When a slab model of the (100) surface of Rh8Ru (around 8 Å thick, {110} surface in the parent cubic setting) is calculated with DFT (r2SCAN), the work function is 4.39 eV.
We ran GAM on RhS2Te (11-20) (R-3m) (7.1 Å thick layer) and found that its work function is 4.94 eV.
We ran DFT (r2SCAN) on the (001) surface of Ni3Si4 (C2/m) (17.9 Å film) and found that its work function is 4.46 eV.
When pentavanadium trisilicide (101) (I4/mcm) (4.2 Å thick layer) is calculated with DFT (r2SCAN), the work function is 4.37 eV.
When C4V3Zr (11-20) (R-3m) (4.5 Å thick layer) is calculated with r2SCAN+SOC, the work function is 4.04 eV.
We ran optPBE-vdW on Y5Zn (101) (P4/mmm) (10.2 Å thick layer) and found that its work function is 3.20 eV.
We ran optB88-vdW on Au2Ga2ScY (11-20) (P-3m1) (8.8 Å thick layer) and found that its work function is 4.52 eV.
We ran DFT-PBEsol on the (11-20) surface of CrIr (P-6m2) (6.6 Å film) and found that its work function is 4.70 eV.
We ran hybrid DFT (HSE06) on Sc3Se2Si (010) (C2/c) (11.4 Å thick layer) and found that its work function is 3.66 eV.
We ran DFT (r2SCAN) on Hf2OZr (110) (Pnna) (9.4 Å thick layer) and found that its work function is 3.37 eV.
We ran DFT (r2SCAN) on Ag4Au4Pd (100) (I4/mmm) (8.6 Å thick layer) and found that its work function is 4.62 eV.
When Al3PtRu2 (101) (P4/mmm) (8.6 Å thick layer) is calculated with DFT-PBEsol, the work function is 4.03 eV.
We ran DFT-PBEsol on CCrMn2 (110) (Cmcm) (10.1 Å thick layer) (remark: doubtful) and found that its work function is 4.26 eV.
We ran N12 on the (110) surface of ScAg2Zn (P4mm) (9.4 Å film) and found that its work function is 3.54 eV.
When Au3Ge2Sn2 (001) (C2/m) (12.5 Å thick layer) is calculated with DFT (r2SCAN), the work function is 4.46 eV.
We ran DFT-PBEsol on N2TiV2W (010) (Imm2) (6.3 Å thick layer) and found that its work function is 3.93 eV.
When the point defect Cd(Ga) (next to 1 Ga and 3 Te) in a sheet of Ga2STe (substituted fraction x = 1/18) is calculated with DFT (r2SCAN) (remark: doubtful), the work function is 5.06 eV.
When FeSc4Te (001) (C2/c) (7.6 Å thick layer) is calculated with hybrid DFT (HSE06), the work function is 3.08 eV.
We ran WC on Al3Ni2V (110) (P4/mmm) (7.8 Å thick layer) and found that its work function is 4.42 eV.
When a slab model of the (10-10) surface of ScZr8 (film thickness ca. 7 Å, Miller–Bravais indices {11-20} in the underlying hexagonal lattice) is calculated with mBEEF, the work function is 4.13 eV.
When the (101) surface of Sc5Ru4In (P4/mmm) (6.3 Å film) is calculated with DFT (r2SCAN), the work function is 3.58 eV.
We ran DFT (r2SCAN) on GeTi2 (11-20) (P63/mmc) (13.4 Å thick layer) (remark: doubtful) and found that its work function is 4.27 eV.
When Bi4MgRh2 (10-11) (R-3m) (7.7 Å thick layer) is calculated with HISS, the work function is 4.36 eV.
When Ru5Si4Ti (101) (P4/mmm) (11.5 Å thick layer) is calculated with GAM, the work function is 4.18 eV.
We ran DFT-PBEsol on a slab model of the (100) surface of CoNiPt2 (film thickness ca. 9 Å, Miller indices {110} in the underlying tetragonal lattice, Pd substitution at the outermost Pt positions) and found that its work function is 4.98 eV.
We ran EV93 on InNiY (10-10) (P-62m) (6.4 Å thick layer) and found that its work function is 2.62 eV.
When Cl3FRb2V (100) (Immm) (10.5 Å thick layer) is calculated with AM05 (remark: not the ground state; doubtful), the work function is 2.01 eV.
We ran hybrid DFT (HSE06) on Mo5Ta4Ti (110) (P4/mmm) (6.8 Å thick layer) and found that its work function is 4.80 eV.
When Au6In2Pd (100) (C2/m) (8.9 Å thick layer) is calculated with DFT (LDA), the work function is 4.78 eV.
When GeHf4Sn (101) (P4/mcc) (4.2 Å thick layer) is calculated with DFT (LDA), the work function is 3.86 eV.
When Ag3Sn4 (001) (C2/m) (5.5 Å thick layer) is calculated with DFT-PBEsol, the work function is 4.30 eV.
When La3NSeTe (010) (P21/m) (8.4 Å thick layer) is calculated with DFT-PBEsol, the work function is 2.78 eV.